DFT results

revTPSS run on MnFePtNi in P4mm, -2.4% biaxial strain in the (110) plane, other dimensions held finished: magnetic moment = 1.85 μB/atom
r2SCAN run on F₁₂Ni₃Rb₄Zn in No. 229 finished: magnetic moment = 0.10 μB/atom
r2SCAN run on Se₄TaV in No. 187, (0001) biaxial strain, ε∥ = -3%, ε⊥ = 0 finished: magnetic moment = 0.15 μB/atom
PBE run on O₈V₃Zr in No. 115 finished: magnetic moment = 0.25 μB/atom
r2SCAN run on Ca₂Fe₂GeO₇ in No. 113 finished: magnetic moment = 0.00 μB/atom
r2SCAN run on cubic SrRuO3 in Pm-3m (remark: doubtful) finished: magnetic moment = 0.43 μB/atom [experiment: SrRuO3 (orthorhombic): saturation moment per atom = 0.28 μB (low temperature)]
LDA run on BaS₃V in No. 194 finished: magnetic moment = 0.12 μB/atom
PBEsol run on gamma′-AlNi3 in Pm-3m finished: magnetic moment = 0.17 μB/atom [experiment: saturation moment per atom = 0.0575 μB (L12)]
BLYP run on ferberite (FeO₄W) in No. 13, ε_[001] = +1.6%, uniaxial finished: magnetic moment = 0.67 μB/atom
PBE run on CuFeP in No. 189 finished: magnetic moment = 0.63 μB/atom
r2SCAN run on MnCoPt3Ni3 in P-4m2 finished: magnetic moment = 1.18 μB/atom
rev-vdW-DF2 run on ferrite (Fe) finished: magnetic moment = 2.13 μB/atom [experiment: saturation moment per atom = 2.22 μB (from saturation magnetisation)]
r2SCAN run on Ge₆Mn₃Nb₃Y in No. 183, -1.6% biaxial strain parallel to (0001) finished: magnetic moment = 0.52 μB/atom
optB88-vdW run on WVSeTe3 in P3m1, on the lattice of WMoSeTe3 finished: magnetic moment = 0.14 μB/atom
r2SCAN run on Al₇Bi₄FeO₁₈ in No. 3 finished: magnetic moment = 0.17 μB/atom
PW91 run on Cu₂GaMnSe₄ in No. 82 finished: magnetic moment = 0.50 μB/atom
r2SCAN run on O₈Ti₃V in No. 8 finished: magnetic moment = 0.08 μB/atom
PBE run on C₃CrNbTa in No. 107 finished: magnetic moment = 0.31 μB/atom
LDA run on Co3GeSnS2 in R-3m, spins ferromagnetic (remark: doubtful: the smearing may have much effect on the result) finished: magnetic moment = 0.00 μB/atom
PBE run on AlCr₂NbP₄ in No. 6, pressure: 6 GPa finished: magnetic moment = 0.50 μB/atom
optB88-vdW run on Bi₂FeO₆Sc in No. 146, ε_[0001] = +0.75%, uniaxial (remark: not the ground state) finished: magnetic moment = 0.50 μB/atom
PBE run on Mg₇V in No. 139, -1.2% biaxial strain parallel to (110) finished: magnetic moment = 0.00 μB/atom
PBE run on Fe₂Ni₃Pt₃ in No. 25, +2.4% biaxial strain parallel to (001) finished: magnetic moment = 1.18 μB/atom
PBE run on BiFeO3 in R3c (remark: not the ground state) finished: magnetic moment = 0.67 μB/atom [experiment: BiFeO3 (perovskite): saturation moment per atom = 0.01 μB (in a saturating field, 5 K, weak ferromagnetism of canted antiferromagnet, epitaxial film, SQUID magnetometry)]